First-principles data

| crystal | space group | system | theory | remark | result |
|---|---|---|---|---|---|
| cubic OsSi | Pm-3m | isolated 1.03 nm thick (100) slab, conduction along [010] at 300 K, 7 layers of atoms, each face ending in silicon | r²SCAN | not checked against measurements; magnetic here, unlike the bulk, perhaps spuriously; functionals differ widely on its moments | ballistic conductance per width (Fermi level shifted by -0.2 eV) 8.22 G₀/nm; ballistic conductance per width (Fermi level shifted by -0.1 eV) 7.88 G₀/nm; ballistic conductance per width (Fermi level shifted by +0.1 eV) 8.30 G₀/nm; ballistic conductance per width (Fermi level shifted by +0.2 eV) 8.54 G₀/nm |
| trigonal Al3Pt2 | P-3m1 | isolated 0.8 nm thick (10-10) slab, conduction along [0001] at 300 K, 7 layers of atoms, each face ending in aluminum | PBEsol + non-self-consistent spin-orbit coupling on rescaled r²SCAN geometries | not checked against measurements | ballistic conductance per width 2.36 G₀/nm; ballistic conductance per cross-sectional area 0.229 ×10¹⁵ S/m²; ratio to the bulk's ballistic conductance per area 0.751; ratio to the bulk's conductivity (at the same constant relaxation time) 0.626 |
| tetragonal ZrAl3 | I4/mmm | isolated 3.66 nm thick (001) slab, 25-atomic-layer D023 slab, both terminations Al, each cut 2.14 Å above the adjacent Al/Zr layer below it, 300 K, in-plane current along [010] | RPBE on rescaled r²SCAN geometries | not checked against measurements | ballistic conductance per width (Fermi level shifted by -0.2 eV) 18.9 G₀/nm; ballistic conductance per width (Fermi level shifted by -0.1 eV) 20.2 G₀/nm; ballistic conductance per width (Fermi level shifted by +0.1 eV) 21.5 G₀/nm; ballistic conductance per width (Fermi level shifted by +0.2 eV) 23.6 G₀/nm |
| CoSi | P213 | free-standing 1.1 nm thick (100) film, 20 atomic layers, both faces Co/Si-terminated and cut 0.87 Å above the next Co/Si layer, with 5.2 Cl atoms/nm² adsorbed in an ordered layer on the top face, 300 K, current along the more conductive in-plane <100> axis | PBEsol on rescaled r²SCAN geometries | not checked against measurements; functionals differ widely on its moments | ballistic conductance per width (Fermi level shifted by -0.2 eV) 5.03 G₀/nm; ballistic conductance per width (Fermi level shifted by -0.1 eV) 3.91 G₀/nm; ballistic conductance per width (Fermi level shifted by +0.1 eV) 4.20 G₀/nm; ballistic conductance per width (Fermi level shifted by +0.2 eV) 3.42 G₀/nm |
| TaSi2 | P6222 | free-standing 1.2 nm thick (10-10) film, 17 atomic layers, both faces Si-terminated and cut 0.66 Å above the next Si layer, 300 K, current along [0001] | r²SCAN | not checked against measurements | ballistic conductance per width (Fermi level shifted by -0.2 eV) 2.47 G₀/nm; ballistic conductance per width (Fermi level shifted by -0.1 eV) 4.36 G₀/nm; ballistic conductance per width (Fermi level shifted by +0.1 eV) 5.59 G₀/nm; ballistic conductance per width (Fermi level shifted by +0.2 eV) 4.94 G₀/nm |
| MoP | P-6m2 | free-standing 1.13 nm thick (11-20) film, 7 atomic layers, with 5.6 F atoms/nm² adsorbed in an ordered layer on the top face, 300 K, current along [0001] | r²SCAN | not checked against measurements; magnetic here, unlike the bulk, perhaps spuriously; functionals differ widely on its moments | ballistic conductance per width (Fermi level shifted by -0.2 eV) 8.08 G₀/nm; ballistic conductance per width (Fermi level shifted by -0.1 eV) 7.43 G₀/nm; ballistic conductance per width (Fermi level shifted by +0.1 eV) 7.46 G₀/nm; ballistic conductance per width (Fermi level shifted by +0.2 eV) 8.01 G₀/nm |
| trigonal Ta2N | P-3m1 | isolated 1.78 nm thick (10-10) slab, [0001] transport at 300 K, 20-atomic-layer slab with two Ta-terminated surfaces, each cleaved 0.89 Å above the underlying Ta layer | PBEsol + non-self-consistent spin-orbit coupling on rescaled r²SCAN geometries | not checked against measurements; functionals differ widely on its moments | ballistic conductance per width (Fermi level shifted by -0.2 eV) 14.1 G₀/nm; ballistic conductance per width (Fermi level shifted by -0.1 eV) 14.7 G₀/nm; ballistic conductance per width (Fermi level shifted by +0.1 eV) 14.6 G₀/nm; ballistic conductance per width (Fermi level shifted by +0.2 eV) 14.3 G₀/nm |
| tetragonal NbP | I41md | isolated 1.09 nm thick (112) slab, asymmetric slab of 10 atomic layers, ordered H adlayer of 3.4 atoms/nm² on the Nb-terminated top surface, T = 300 K, transport along [11-1] | r²SCAN | not checked against measurements; magnetic here, unlike the bulk, perhaps spuriously; functionals differ widely on its moments | ballistic conductance per width 2.26 G₀/nm; ballistic conductance per cross-sectional area 0.160 ×10¹⁵ S/m²; ratio to the bulk's ballistic conductance per area 4.53; ratio to the bulk's conductivity (at the same constant relaxation time) 2.50; share of the ballistic conductance in the majority spin channel 65 %; ratio to the clean film's ballistic conductance (along the same crystal direction) 0.758 |
| hexagonal NbSi2 | P6222 | isolated 1.76 nm thick (0001) slab, 8-layer slab at 300 K, current in the [11-20] direction | r²SCAN | not checked against measurements | ballistic conductance per width 9.27 G₀/nm; ballistic conductance per cross-sectional area 0.409 ×10¹⁵ S/m²; ratio to the bulk's ballistic conductance per area 1.14; ratio to the bulk's conductivity (at the same constant relaxation time) 0.785 |
| cubic TaC | Fm-3m | isolated 1.12 nm thick (100) slab, 5-layer slab at 300 K, current in the [001] direction | r²SCAN | not checked against measurements | ballistic conductance per width (Fermi level shifted by -0.2 eV) 13.8 G₀/nm; ballistic conductance per width (Fermi level shifted by -0.1 eV) 13.8 G₀/nm; ballistic conductance per width (Fermi level shifted by +0.1 eV) 13.8 G₀/nm; ballistic conductance per width (Fermi level shifted by +0.2 eV) 13.8 G₀/nm |
| TaAs | I41md | free-standing 4.1 nm thick (001) film, 28 atomic layers, unlike faces with the top one Ta-terminated, 300 K, current along the more conductive in-plane <100> axis | RPBE on rescaled r²SCAN geometries | not checked against measurements; the relaxation wasn't fully converged | ballistic conductance per width 8.96 G₀/nm; ballistic conductance per cross-sectional area 0.168 ×10¹⁵ S/m²; ratio to the bulk's ballistic conductance per area 4.14; ratio to the bulk's conductivity (at the same constant relaxation time) 3.12; share of the ballistic conductance in the majority spin channel 48 % |
| cubic HfN | Fm-3m | isolated 0.9 nm thick (100) slab, 4-layer slab at 300 K, current in the [001] direction | PBEsol on rescaled r²SCAN geometries | not checked against measurements | ballistic conductance per width 11.4 G₀/nm; ballistic conductance per cross-sectional area 0.986 ×10¹⁵ S/m²; ratio to the bulk's ballistic conductance per area 0.915; ratio to the bulk's conductivity (at the same constant relaxation time) 0.739 |
| Al3Ir | P63/mmc | free-standing 0.85 nm thick (11-20) film, 4 atomic layers, 300 K, current along [0001] | RPBE on rescaled r²SCAN geometries | not checked against measurements | ballistic conductance per width (Fermi level shifted by -0.2 eV) 3.30 G₀/nm; ballistic conductance per width (Fermi level shifted by -0.1 eV) 3.08 G₀/nm; ballistic conductance per width (Fermi level shifted by +0.1 eV) 3.09 G₀/nm; ballistic conductance per width (Fermi level shifted by +0.2 eV) 3.58 G₀/nm |
| WC | P-6m2 | free-standing 0.71 nm thick (0001) film, 5 atomic layers, both faces W-terminated, with 6.8 N atoms/nm² adsorbed in an ordered layer on the top face, 300 K, current along [1-100] | r²SCAN | not checked against measurements | ballistic conductance per width 5.89 G₀/nm; ballistic conductance per cross-sectional area 0.643 ×10¹⁵ S/m²; ratio to the bulk's ballistic conductance per area 2.43; ratio to the bulk's conductivity (at the same constant relaxation time) 2.13; ratio to the clean film's ballistic conductance (along the same crystal direction) 1.25 |
| trigonal Al3Pd2 | P-3m1 | isolated 1.05 nm thick (11-20) slab, 5-layer slab at 300 K, current in the [1-100] direction | PBEsol + non-self-consistent spin-orbit coupling on rescaled r²SCAN geometries | not checked against measurements | ballistic conductance per width 6.32 G₀/nm; ballistic conductance per cross-sectional area 0.466 ×10¹⁵ S/m²; ratio to the bulk's ballistic conductance per area 0.822; ratio to the bulk's conductivity (at the same constant relaxation time) 0.479 |
| tetragonal Al3Ru2 | I4/mmm | isolated 0.22 nm thick (110) slab, 1 monolayer, 300 K, transport along [1-10] | r²SCAN | not checked against measurements; magnetic here, unlike the bulk, perhaps spuriously | ballistic conductance per width 4.14 G₀/nm; ballistic conductance per cross-sectional area 1.48 ×10¹⁵ S/m²; ratio to the bulk's ballistic conductance per area 2.87; ratio to the bulk's conductivity (at the same constant relaxation time) 3.50; share of the ballistic conductance in the better-conducting spin channel 50 % |
| tetragonal MoSi2 | I4/mmm | isolated 1.19 nm thick (101) slab, 12 atomic layers, Si termination top and bottom, bulk-truncated d_12(Si–Mo) = 0.99 Å, ordered O adatoms (7.4 nm⁻²) on the top face only, 300 K, I ∥ [010] | r²SCAN | not checked against measurements | ballistic conductance per width (Fermi level shifted by -0.2 eV) 8.37 G₀/nm; ballistic conductance per width (Fermi level shifted by -0.1 eV) 8.33 G₀/nm; ballistic conductance per width (Fermi level shifted by +0.1 eV) 5.59 G₀/nm; ballistic conductance per width (Fermi level shifted by +0.2 eV) 5.56 G₀/nm |
| tetragonal Ta2Si | I4/mcm | isolated 0.39 nm thick (101) slab, 6-atomic-layer slab, both surfaces Ta-terminated, unrelaxed spacing of 0.34 Å to the subsurface Si layer, T = 300 K, transport along [010] | RPBE on rescaled r²SCAN geometries | not checked against measurements | ballistic conductance per width (Fermi level shifted by -0.2 eV) 4.47 G₀/nm; ballistic conductance per width (Fermi level shifted by -0.1 eV) 3.91 G₀/nm; ballistic conductance per width (Fermi level shifted by +0.1 eV) 3.16 G₀/nm; ballistic conductance per width (Fermi level shifted by +0.2 eV) 2.67 G₀/nm |
| cubic ScAl3 | Pm-3m | isolated 1.3 nm thick (110) slab, thickness 9 atomic layers, two Al-terminated surfaces, plus an ordered top-side F adlayer, areal density 4.2 at./nm², T = 300 K, I ∥ [1-10] | r²SCAN | not checked against measurements | ballistic conductance per width (Fermi level shifted by -0.2 eV) 7.72 G₀/nm; ballistic conductance per width (Fermi level shifted by -0.1 eV) 7.81 G₀/nm; ballistic conductance per width (Fermi level shifted by +0.1 eV) 7.23 G₀/nm; ballistic conductance per width (Fermi level shifted by +0.2 eV) 6.85 G₀/nm |
| orthorhombic PdSi | Pnma | isolated 0.69 nm thick (010) slab, 4-layer slab at 300 K, current in the [100] direction | PBEsol on rescaled r²SCAN geometries | not checked against measurements | ballistic conductance per width (Fermi level shifted by -0.2 eV) 4.52 G₀/nm; ballistic conductance per width (Fermi level shifted by -0.1 eV) 5.09 G₀/nm; ballistic conductance per width (Fermi level shifted by +0.1 eV) 5.00 G₀/nm; ballistic conductance per width (Fermi level shifted by +0.2 eV) 4.78 G₀/nm |
| Co | P63/mmc | free-standing 0.79 nm thick (0001) film, 4 atomic layers, with 9.6 F atoms/nm² adsorbed in an ordered layer on the top face, 300 K, current along [1-100] | r²SCAN on rescaled PBEsol geometries | not checked against measurements; a lower magnetic state may have been missed | ballistic conductance per width 9.21 G₀/nm; ballistic conductance per cross-sectional area 0.893 ×10¹⁵ S/m²; ratio to the bulk's ballistic conductance per area 0.868; ratio to the bulk's conductivity (at the same constant relaxation time) 0.927; share of the ballistic conductance in the majority spin channel 52 %; ratio to the clean film's ballistic conductance (along the same crystal direction) 0.891 |
| cubic AlOs | Pm-3m | isolated 4.03 nm thick (110) slab, 19-layer slab at 300 K, current in the [1-10] direction | PBEsol + non-self-consistent spin-orbit coupling on rescaled r²SCAN geometries | not checked against measurements | ballistic conductance per width 43.5 G₀/nm; ballistic conductance per cross-sectional area 0.838 ×10¹⁵ S/m²; ratio to the bulk's ballistic conductance per area 0.670; ratio to the bulk's conductivity (at the same constant relaxation time) 0.544 |
| Ir | Fm-3m | free-standing 5.12 nm thick (111) film, 23 atomic layers, 300 K, current along [10-1] | PBEsol on rescaled r²SCAN geometries | not checked against measurements | ballistic conductance per width 115 G₀/nm; ballistic conductance per cross-sectional area 1.76 ×10¹⁵ S/m²; ratio to the bulk's ballistic conductance per area 0.860; ratio to the bulk's conductivity (at the same constant relaxation time) 0.744 |
| hexagonal Re | P63/mmc | isolated 2.95 nm thick (10-11) slab, 28-atomic-layer slab, Re termination on both sides, each cut 0.35 Å above the adjacent layer, 300 K, current ∥ [11-2-3] | RPBE on rescaled r²SCAN geometries | not checked against measurements | ballistic conductance per width (Fermi level shifted by -0.2 eV) 30.4 G₀/nm; ballistic conductance per width (Fermi level shifted by -0.1 eV) 29.5 G₀/nm; ballistic conductance per width (Fermi level shifted by +0.1 eV) 24.4 G₀/nm; ballistic conductance per width (Fermi level shifted by +0.2 eV) 25.8 G₀/nm |
| Pt2Si | I4/mmm | free-standing 1.29 nm thick (001) film, 9 atomic layers, both faces Si-terminated, 300 K, current along [010] | r²SCAN | not checked against measurements | ballistic conductance per width 6.56 G₀/nm; ballistic conductance per cross-sectional area 0.393 ×10¹⁵ S/m²; ratio to the bulk's ballistic conductance per area 0.791; ratio to the bulk's conductivity (at the same constant relaxation time) 0.521 |
| cubic Ag | Fm-3m | isolated 1.19 nm thick (111) slab, 5 atomic planes, ordered array of 6.9 N adatoms per nm² on the upper surface, at 300 K, current flow in the [1-21] direction | PBEsol on rescaled r²SCAN geometries | not checked against measurements; functionals differ widely on its moments | ballistic conductance per width 9.47 G₀/nm; ballistic conductance per cross-sectional area 0.627 ×10¹⁵ S/m²; ratio to the bulk's ballistic conductance per area 0.708; ratio to the bulk's conductivity (at the same constant relaxation time) 0.388; ratio to the clean film's ballistic conductance (along the same crystal direction) 0.725 |
| Al2Sc | Fd-3m | free-standing 0.69 nm thick (100) film, 7 atomic layers, both faces Al-terminated, 300 K, current along the more conductive in-plane <110> axis | RPBE on rescaled r²SCAN geometries | not checked against measurements; the relaxation wasn't fully converged; functionals differ widely on its moments | ballistic conductance per width (Fermi level shifted by -0.2 eV) 4.10 G₀/nm; ballistic conductance per width (Fermi level shifted by -0.1 eV) 3.79 G₀/nm; ballistic conductance per width (Fermi level shifted by +0.1 eV) 3.23 G₀/nm; ballistic conductance per width (Fermi level shifted by +0.2 eV) 3.00 G₀/nm |